Computed values

crystal, symmetry, functional, result
tetragonal In2Al3P5, "I-4m2, No. 119", DFT (r2SCAN), crystallographic density D_x 3.440 g/cm3; mean nearest-neighbor separation 2.415 Å; lattice parameter along the a axis 3.989 Å; unit-cell edge length c 28.25 Å; mean bond length between the P site and its 4 nearest neighbours 2.446 Å
trigonal Sc2CF2, "P-3m1, No. 164", DFT (r2SCAN), wavenumber of the lowest-lying optical phonon at the Brillouin zone centre (negative if imaginary) 183.6 1/cm; average κ_L at room temperature 15.38 W m⁻¹ K⁻¹; κ_lat ⊥ c at room temperature 20.78 W m⁻¹ K⁻¹; directionally averaged lattice thermal conductivity at room temperature without isotope scattering 15.38 W m⁻¹ K⁻¹
orthorhombic K4GaB3C4, "Imm2, No. 44", hybrid DFT (HSE06), formation energy per atom 0.4 eV/atom
trigonal Mg3Cu3S4Te2, "P3m1, No. 156", PBEsol+DMFT, max. long-lived d moment (PM state) 0.036 Bohr magnetons; largest instantaneous d-electron local moment 0.430 Bohr magnetons; quasiparticle mass enhancement factor m*/m_b 1.013